crystal  case  theory  remark  computed gap between the filled and empty levels at Γ (in a periodic sheet of 68 atoms) [eV]
one S atom on free-standing monolayer h-BN, four-atom hole around one B (that B and its three neighbours removed)  at the transition state for permeation  HSE06-D3(BJ) on r2SCAN+rVV10 geometries  bonds of the sheet break open  4.53